Computed values

Task: estimate the Boltzmann equation in r2SCAN+rVV10, with Li's mass set to 23 result for orthorhombic LiSi₃As₃ (Pbam) (temperature: 300, mass of: Li, mass: 23.0).
Answer: r2SCAN Boltzmann-transport lattice thermal conductivity κ_lat at room temperature, averaged over x, y and z, with the mass of one element artificially changed 3.87 W/mK, lattice thermal conductivity along the most conductive direction at room temperature (BTE, r2SCAN, atomic mass of one element changed) 8.47 W/mK, lattice thermal conductivity along the least conductive direction at room temperature (BTE, r2SCAN, one element's atomic mass modified) 1.02 W/mK, r2SCAN-BTE phonon thermal conductivity anisotropy factor (highest/lowest direction) at room temperature after changing the atomic mass of one element 8.34, isotopically pure average lattice thermal conductivity at room temperature (r2SCAN, BTE, one element's mass changed) 3.96 W/mK and average phonon linewidth-to-frequency ratio at room temperature from the r2SCAN Boltzmann transport equation with the mass of one element modified 2.00 %

Task: estimate the Boltzmann equation in r2SCAN, with Ba's mass set to 300 result for orthorhombic Cu₂BaO₄ (Cmmm) (temperature: 300, mass of: Ba, mass: 300.0).
Answer: r2SCAN Boltzmann-transport lattice thermal conductivity κ_lat at room temperature, averaged over x, y and z, with the mass of one element artificially changed 11.88 W/mK, lattice thermal conductivity along the most conductive direction at room temperature (BTE, r2SCAN, atomic mass of one element changed) 26.75 W/mK, lattice thermal conductivity along the least conductive direction at room temperature (BTE, r2SCAN, one element's atomic mass modified) 4.10 W/mK, r2SCAN-BTE phonon thermal conductivity anisotropy factor (highest/lowest direction) at room temperature after changing the atomic mass of one element 6.52, isotopically pure average lattice thermal conductivity at room temperature (r2SCAN, BTE, one element's mass changed) 12.04 W/mK and average phonon linewidth-to-frequency ratio at room temperature from the r2SCAN Boltzmann transport equation with the mass of one element modified 1.54 %

Task: estimate the Boltzmann equation in r2SCAN, with Ge's mass set to 28.1 result for monoclinic ordered NaGe₀.₅Si₁.₅P₃ (C2) (temperature: 300, mass of: Ge, mass: 28.1).
Answer: r2SCAN Boltzmann-transport lattice thermal conductivity κ_lat at room temperature, averaged over x, y and z, with the mass of one element artificially changed 1.18 W/mK, lattice thermal conductivity along the most conductive direction at room temperature (BTE, r2SCAN, atomic mass of one element changed) 1.61 W/mK, lattice thermal conductivity along the least conductive direction at room temperature (BTE, r2SCAN, one element's atomic mass modified) 0.45 W/mK, r2SCAN-BTE phonon thermal conductivity anisotropy factor (highest/lowest direction) at room temperature after changing the atomic mass of one element 3.60, isotopically pure average lattice thermal conductivity at room temperature (r2SCAN, BTE, one element's mass changed) 1.19 W/mK and average phonon linewidth-to-frequency ratio at room temperature from the r2SCAN Boltzmann transport equation with the mass of one element modified 3.88 %

Task: estimate the Boltzmann equation in r2SCAN+rVV10, with K's mass set to 204.4 result for tetragonal LaPb₄KSe₆ (I4₁/amd) (temperature: 300, mass of: K, mass: 204.4).
Answer: r2SCAN Boltzmann-transport lattice thermal conductivity κ_lat at room temperature, averaged over x, y and z, with the mass of one element artificially changed 1.22 W/mK, lattice thermal conductivity along the most conductive direction at room temperature (BTE, r2SCAN, atomic mass of one element changed) 1.37 W/mK, lattice thermal conductivity along the least conductive direction at room temperature (BTE, r2SCAN, one element's atomic mass modified) 0.93 W/mK, r2SCAN-BTE phonon thermal conductivity anisotropy factor (highest/lowest direction) at room temperature after changing the atomic mass of one element 1.48, isotopically pure average lattice thermal conductivity at room temperature (r2SCAN, BTE, one element's mass changed) 1.23 W/mK and average phonon linewidth-to-frequency ratio at room temperature from the r2SCAN Boltzmann transport equation with the mass of one element modified 7.22 %

Task: estimate the Boltzmann equation in r2SCAN+rVV10, with Sn's mass set to 74.9 result for SnAs (C2/m) (temperature: 300, mass of: Sn, mass: 74.9).
Answer: r2SCAN Boltzmann-transport lattice thermal conductivity κ_lat at room temperature, averaged over x, y and z, with the mass of one element artificially changed 9.01 W/mK, lattice thermal conductivity along the most conductive direction at room temperature (BTE, r2SCAN, atomic mass of one element changed) 17.21 W/mK, lattice thermal conductivity along the least conductive direction at room temperature (BTE, r2SCAN, one element's atomic mass modified) 2.32 W/mK, r2SCAN-BTE phonon thermal conductivity anisotropy factor (highest/lowest direction) at room temperature after changing the atomic mass of one element 7.43, isotopically pure average lattice thermal conductivity at room temperature (r2SCAN, BTE, one element's mass changed) 9.23 W/mK and average phonon linewidth-to-frequency ratio at room temperature from the r2SCAN Boltzmann transport equation with the mass of one element modified 0.60 %

Q: What does Boltzmann equation in r2SCAN+rVV10, with Al's mass set to 69.7 give for CdAl2SiN4 (Pmn21) (temperature: 300, mass of: Al, mass: 69.7)?
A: The r2SCAN Boltzmann-transport lattice thermal conductivity κ_lat at room temperature, averaged over x, y and z, with the mass of one element artificially changed is 47.86 W/mK, the lattice thermal conductivity along the most conductive direction at room temperature (BTE, r2SCAN, atomic mass of one element changed) is 51.44 W/mK, the lattice thermal conductivity along the least conductive direction at room temperature (BTE, r2SCAN, one element's atomic mass modified) is 41.59 W/mK, the r2SCAN-BTE phonon thermal conductivity anisotropy factor (highest/lowest direction) at room temperature after changing the atomic mass of one element is 1.24, the isotopically pure average lattice thermal conductivity at room temperature (r2SCAN, BTE, one element's mass changed) is 49.26 W/mK and the average phonon linewidth-to-frequency ratio at room temperature from the r2SCAN Boltzmann transport equation with the mass of one element modified is 0.44 %.

Task: estimate the Boltzmann equation in r2SCAN, with Ga's mass set to 27 result for calcite-type GaBO₃ (temperature: 300, mass of: Ga, mass: 27.0).
Answer: r2SCAN Boltzmann-transport lattice thermal conductivity κ_lat at room temperature, averaged over x, y and z, with the mass of one element artificially changed 28.06 W/mK, lattice thermal conductivity along the most conductive direction at room temperature (BTE, r2SCAN, atomic mass of one element changed) 28.49 W/mK, lattice thermal conductivity along the least conductive direction at room temperature (BTE, r2SCAN, one element's atomic mass modified) 27.85 W/mK, r2SCAN-BTE phonon thermal conductivity anisotropy factor (highest/lowest direction) at room temperature after changing the atomic mass of one element 1.02, isotopically pure average lattice thermal conductivity at room temperature (r2SCAN, BTE, one element's mass changed) 28.58 W/mK and average phonon linewidth-to-frequency ratio at room temperature from the r2SCAN Boltzmann transport equation with the mass of one element modified 0.78 %

Task: estimate the Boltzmann equation in r2SCAN, with Ca's mass set to 300 result for rhombohedral HfCaO₃ (R3̄) (temperature: 300, mass of: Ca, mass: 300.0).
Answer: r2SCAN Boltzmann-transport lattice thermal conductivity κ_lat at room temperature, averaged over x, y and z, with the mass of one element artificially changed 6.73 W/mK, lattice thermal conductivity along the most conductive direction at room temperature (BTE, r2SCAN, atomic mass of one element changed) 6.91 W/mK, lattice thermal conductivity along the least conductive direction at room temperature (BTE, r2SCAN, one element's atomic mass modified) 6.35 W/mK, r2SCAN-BTE phonon thermal conductivity anisotropy factor (highest/lowest direction) at room temperature after changing the atomic mass of one element 1.09, isotopically pure average lattice thermal conductivity at room temperature (r2SCAN, BTE, one element's mass changed) 6.88 W/mK and average phonon linewidth-to-frequency ratio at room temperature from the r2SCAN Boltzmann transport equation with the mass of one element modified 1.75 %

Task: estimate the Boltzmann equation in r2SCAN, with Ge's mass set to 118.7 result for orthorhombic HfGeO₄ (Cmmm) (temperature: 300, mass of: Ge, mass: 118.7).
Answer: r2SCAN Boltzmann-transport lattice thermal conductivity κ_lat at room temperature, averaged over x, y and z, with the mass of one element artificially changed 19.60 W/mK, lattice thermal conductivity along the most conductive direction at room temperature (BTE, r2SCAN, atomic mass of one element changed) 23.01 W/mK, lattice thermal conductivity along the least conductive direction at room temperature (BTE, r2SCAN, one element's atomic mass modified) 15.55 W/mK, r2SCAN-BTE phonon thermal conductivity anisotropy factor (highest/lowest direction) at room temperature after changing the atomic mass of one element 1.48, isotopically pure average lattice thermal conductivity at room temperature (r2SCAN, BTE, one element's mass changed) 19.86 W/mK and average phonon linewidth-to-frequency ratio at room temperature from the r2SCAN Boltzmann transport equation with the mass of one element modified 1.98 %

Q: What does Boltzmann equation in r2SCAN, with Co's mass set to 27 give for rhombohedral CoBO₃ (R3̄c) (temperature: 300, grain: 20, mass of: Co, mass: 27.0)?
A: The r2SCAN Boltzmann-transport lattice thermal conductivity κ_lat at room temperature, averaged over x, y and z, with the mass of one element artificially changed is 79.59 W/mK, the lattice thermal conductivity along the most conductive direction at room temperature (BTE, r2SCAN, atomic mass of one element changed) is 80.14 W/mK, the lattice thermal conductivity along the least conductive direction at room temperature (BTE, r2SCAN, one element's atomic mass modified) is 78.49 W/mK, the r2SCAN-BTE phonon thermal conductivity anisotropy factor (highest/lowest direction) at room temperature after changing the atomic mass of one element is 1.02, the isotopically pure average lattice thermal conductivity at room temperature (r2SCAN, BTE, one element's mass changed) is 81.32 W/mK and the average phonon linewidth-to-frequency ratio at room temperature from the r2SCAN Boltzmann transport equation with the mass of one element modified is 0.32 %.

Task: estimate the Boltzmann equation in r2SCAN, with Hf's mass set to 45 result for Sc2HfO5 (Cmcm) (temperature: 300, mass of: Hf, mass: 45.0).
Answer: r2SCAN Boltzmann-transport lattice thermal conductivity κ_lat at room temperature, averaged over x, y and z, with the mass of one element artificially changed 15.23 W/mK, lattice thermal conductivity along the most conductive direction at room temperature (BTE, r2SCAN, atomic mass of one element changed) 17.20 W/mK, lattice thermal conductivity along the least conductive direction at room temperature (BTE, r2SCAN, one element's atomic mass modified) 13.10 W/mK, r2SCAN-BTE phonon thermal conductivity anisotropy factor (highest/lowest direction) at room temperature after changing the atomic mass of one element 1.31, isotopically pure average lattice thermal conductivity at room temperature (r2SCAN, BTE, one element's mass changed) 15.24 W/mK and average phonon linewidth-to-frequency ratio at room temperature from the r2SCAN Boltzmann transport equation with the mass of one element modified 1.40 %

Q: What does Boltzmann equation in r2SCAN, with Si's mass set to 10.8 give for orthorhombic GeSiB₇As₇ (Pmm2) (temperature: 300, mass of: Si, mass: 10.8)?
A: The r2SCAN Boltzmann-transport lattice thermal conductivity κ_lat at room temperature, averaged over x, y and z, with the mass of one element artificially changed is 297.20 W/mK, the lattice thermal conductivity along the most conductive direction at room temperature (BTE, r2SCAN, atomic mass of one element changed) is 379.78 W/mK, the lattice thermal conductivity along the least conductive direction at room temperature (BTE, r2SCAN, one element's atomic mass modified) is 138.32 W/mK, the r2SCAN-BTE phonon thermal conductivity anisotropy factor (highest/lowest direction) at room temperature after changing the atomic mass of one element is 2.75, the isotopically pure average lattice thermal conductivity at room temperature (r2SCAN, BTE, one element's mass changed) is 417.48 W/mK and the average phonon linewidth-to-frequency ratio at room temperature from the r2SCAN Boltzmann transport equation with the mass of one element modified is 0.05 %.

Task: estimate the Boltzmann equation in r2SCAN, with Al's mass set to 9 result for rhombohedral AlBeAsTe (R3m) (temperature: 300, mass of: Al, mass: 9.0).
Answer: r2SCAN Boltzmann-transport lattice thermal conductivity κ_lat at room temperature, averaged over x, y and z, with the mass of one element artificially changed 64.26 W/mK, lattice thermal conductivity along the most conductive direction at room temperature (BTE, r2SCAN, atomic mass of one element changed) 72.35 W/mK, lattice thermal conductivity along the least conductive direction at room temperature (BTE, r2SCAN, one element's atomic mass modified) 48.10 W/mK, r2SCAN-BTE phonon thermal conductivity anisotropy factor (highest/lowest direction) at room temperature after changing the atomic mass of one element 1.50, isotopically pure average lattice thermal conductivity at room temperature (r2SCAN, BTE, one element's mass changed) 75.37 W/mK and average phonon linewidth-to-frequency ratio at room temperature from the r2SCAN Boltzmann transport equation with the mass of one element modified 0.28 %

Task: estimate the Boltzmann equation in r2SCAN+rVV10, with Lu's mass set to 138.9 result for cubic Bi₃LuSr₃ (P2₁3) (temperature: 300, mass of: Lu, mass: 138.9).
Answer: r2SCAN Boltzmann-transport lattice thermal conductivity κ_lat at room temperature, averaged over x, y and z, with the mass of one element artificially changed 0.65 W/mK, lattice thermal conductivity along the most conductive direction at room temperature (BTE, r2SCAN, atomic mass of one element changed) 0.65 W/mK, lattice thermal conductivity along the least conductive direction at room temperature (BTE, r2SCAN, one element's atomic mass modified) 0.65 W/mK, r2SCAN-BTE phonon thermal conductivity anisotropy factor (highest/lowest direction) at room temperature after changing the atomic mass of one element 1.00, isotopically pure average lattice thermal conductivity at room temperature (r2SCAN, BTE, one element's mass changed) 0.65 W/mK and average phonon linewidth-to-frequency ratio at room temperature from the r2SCAN Boltzmann transport equation with the mass of one element modified 2.01 %

Q: What does Boltzmann equation in r2SCAN, with Lu's mass set to 157.2 give for LuAP (AlLuO₃) (temperature: 300, mass of: Lu, mass: 157.2)?
A: The r2SCAN Boltzmann-transport lattice thermal conductivity κ_lat at room temperature, averaged over x, y and z, with the mass of one element artificially changed is 11.34 W/mK, the lattice thermal conductivity along the most conductive direction at room temperature (BTE, r2SCAN, atomic mass of one element changed) is 11.95 W/mK, the lattice thermal conductivity along the least conductive direction at room temperature (BTE, r2SCAN, one element's atomic mass modified) is 10.50 W/mK, the r2SCAN-BTE phonon thermal conductivity anisotropy factor (highest/lowest direction) at room temperature after changing the atomic mass of one element is 1.14, the isotopically pure average lattice thermal conductivity at room temperature (r2SCAN, BTE, one element's mass changed) is 11.37 W/mK and the average phonon linewidth-to-frequency ratio at room temperature from the r2SCAN Boltzmann transport equation with the mass of one element modified is 1.42 %.

Task: estimate the Boltzmann equation in r2SCAN, with Mn's mass set to 65.4 result for orthorhombic MnZn₂O₃ (Cmc2₁) (temperature: 300, mass of: Mn, mass: 65.4) (remark: without scattering by spins).
Answer: r2SCAN Boltzmann-transport lattice thermal conductivity κ_lat at room temperature, averaged over x, y and z, with the mass of one element artificially changed 17.43 W/mK, lattice thermal conductivity along the most conductive direction at room temperature (BTE, r2SCAN, atomic mass of one element changed) 20.56 W/mK, lattice thermal conductivity along the least conductive direction at room temperature (BTE, r2SCAN, one element's atomic mass modified) 15.59 W/mK, r2SCAN-BTE phonon thermal conductivity anisotropy factor (highest/lowest direction) at room temperature after changing the atomic mass of one element 1.32, isotopically pure average lattice thermal conductivity at room temperature (r2SCAN, BTE, one element's mass changed) 18.09 W/mK and lattice thermal conductivity along the a axis at room temperature from the Boltzmann transport equation in r2SCAN with the atomic mass of one element changed 16.14 W/mK

Q: What does Boltzmann equation in r2SCAN, with As's mass set to 209 give for BaHg2As2 (I41/amd) (temperature: 300, mass of: As, mass: 209.0)?
A: The r2SCAN Boltzmann-transport lattice thermal conductivity κ_lat at room temperature, averaged over x, y and z, with the mass of one element artificially changed is 1.50 W/mK, the lattice thermal conductivity along the most conductive direction at room temperature (BTE, r2SCAN, atomic mass of one element changed) is 1.84 W/mK, the lattice thermal conductivity along the least conductive direction at room temperature (BTE, r2SCAN, one element's atomic mass modified) is 0.82 W/mK, the r2SCAN-BTE phonon thermal conductivity anisotropy factor (highest/lowest direction) at room temperature after changing the atomic mass of one element is 2.24, the isotopically pure average lattice thermal conductivity at room temperature (r2SCAN, BTE, one element's mass changed) is 1.51 W/mK and the average phonon linewidth-to-frequency ratio at room temperature from the r2SCAN Boltzmann transport equation with the mass of one element modified is 2.35 %.